r2SCAN run on Mo in Im-3m, cleavage through a sheet of Hf on Mo sites in the (100) plane, 2.52 Hf per nm² or 1 per 4 primitive cells of the plane, neutral cell, cut between atomic planes 1.58 Å apart (remark: r2SCAN probably overstates the clean faces' magnetism) finished: cleavage stress σ at an opening of 0.25 Å (unrelaxed) = 29.7 GPa, cleavage stress σ at an opening of 0.45 Å (unrelaxed) = 39.1 GPa, cleavage stress σ at an opening of 0.61 Å (unrelaxed) = 41.0 GPa, cleavage stress σ at an opening of 0.65 Å (unrelaxed) = 40.9 GPa, cleavage stress σ at an opening of 0.9 Å (unrelaxed) = 37.8 GPa, cleavage stress σ at an opening of 1.4 Å (unrelaxed) = 27.2 GPa
r2SCAN run on AlN in F-43m, cleavage on the (111) plane, cut between atomic planes 1.89 Å apart, with Al outermost on one side and N on the other finished: cleavage stress σ at an opening of 1.4 Å (unrelaxed) = 36.1 GPa, cleavage stress σ at an opening of 1.9 Å (unrelaxed) = 14.9 GPa, cleavage stress σ at an opening of 2.6 Å (unrelaxed) = 3.30 GPa, cleavage stress σ at an opening of 3.6 Å (unrelaxed) = 0.57 GPa
r2SCAN run on Si in Fd-3m, cleavage through a sheet of interstitial Fe in the (111) plane, 1.95 Fe per nm² or 1 per 4 primitive cells of the plane, neutral cell, cut between atomic planes 2.36 Å apart finished: cleavage stress σ at an opening of 0.25 Å (unrelaxed) = 16.2 GPa, cleavage stress σ at an opening of 0.45 Å (unrelaxed) = 19.4 GPa, cleavage stress σ at an opening of 0.53 Å (unrelaxed) = 19.6 GPa, cleavage stress σ at an opening of 0.65 Å (unrelaxed) = 19.3 GPa, cleavage stress σ at an opening of 0.9 Å (unrelaxed) = 17.3 GPa, cleavage stress σ at an opening of 1.4 Å (unrelaxed) = 11.3 GPa
r2SCAN run on PbSe in Fm-3m, cleavage on the (110) plane, cut between atomic planes 2.18 Å apart, with Pb and Se outermost on both sides finished: cleavage stress σ at an opening of 0.15 Å (unrelaxed) = 3.22 GPa, cleavage stress σ at an opening of 0.3 Å (unrelaxed) = 5.21 GPa, cleavage stress σ at an opening of 0.45 Å (unrelaxed) = 6.26 GPa, cleavage stress σ at an opening of 0.6 Å (unrelaxed) = 6.65 GPa, cleavage stress σ at an opening of 0.65 Å (unrelaxed) = 6.67 GPa, cleavage stress σ at an opening of 0.8 Å (unrelaxed) = 6.49 GPa
r2SCAN run on MoSi2 in I4/mmm, cleavage through a sheet of O on Si sites in the (001) plane, C11b structure, 2.44 O per nm² or 1 per 4 primitive cells of the plane, neutral cell, cut between atomic planes 1.33 Å apart, with Si outermost on both sides finished: cleavage stress σ at an opening of 2.2 Å (unrelaxed) = 3.99 GPa
r2SCAN run on Ru in P63/mmc, cleavage through a sheet of Cr on Ru sites in the (0001) plane, 3.95 Cr per nm² or 1 per 4 primitive cells of the plane, neutral cell, cut between atomic planes 2.13 Å apart (remark: r2SCAN probably overstates the clean faces' magnetism) finished: cleavage stress σ at an opening of 0.25 Å (unrelaxed) = 30.4 GPa, cleavage stress σ at an opening of 0.45 Å (unrelaxed) = 37.1 GPa, cleavage stress σ at an opening of 0.55 Å (unrelaxed) = 37.7 GPa, cleavage stress σ at an opening of 0.65 Å (unrelaxed) = 37.2 GPa, cleavage stress σ at an opening of 0.9 Å (unrelaxed) = 33.2 GPa, cleavage stress σ at an opening of 1.4 Å (unrelaxed) = 21.4 GPa
r2SCAN+rVV10 run on C in P6_3/mmc, cleavage on the (11-20) plane, graphitic structure, cut between atomic planes 1.23 Å apart finished: cleavage stress σ at an opening of 0.15 Å (unrelaxed) = 74.1 GPa, cleavage stress σ at an opening of 0.3 Å (unrelaxed) = 106.9 GPa, cleavage stress σ at an opening of 0.45 Å (unrelaxed) = 117.2 GPa, cleavage stress σ at an opening of 0.5 Å (unrelaxed) = 117.7 GPa, cleavage stress σ at an opening of 0.6 Å (unrelaxed) = 115.6 GPa, cleavage stress σ at an opening of 0.8 Å (unrelaxed) = 104.3 GPa
r2SCAN run on SiC in P6_3mc, cleavage on the (01-12) plane, 4H polytype, a corrugated cut whose sides interlock by 0.10 Å, with C outermost on one side and Si on the other finished: cleavage stress σ at an opening of 1.05 Å (unrelaxed) = 55.1 GPa, cleavage stress σ at an opening of 1.4 Å (unrelaxed) = 31.2 GPa, cleavage stress σ at an opening of 1.9 Å (unrelaxed) = 10.7 GPa, cleavage stress σ at an opening of 2.6 Å (unrelaxed) = 2.24 GPa, cleavage stress σ at an opening of 3.6 Å (unrelaxed) = 0.58 GPa
r2SCAN run on Ir in Fm-3m, cleavage through a sheet of interstitial H in the (111) plane, 15.63 H per nm² or 1 per primitive cell of the plane, neutral cell, cut between atomic planes 2.22 Å apart finished: cleavage stress σ at an opening of 2.2 Å (unrelaxed) = 1.68 GPa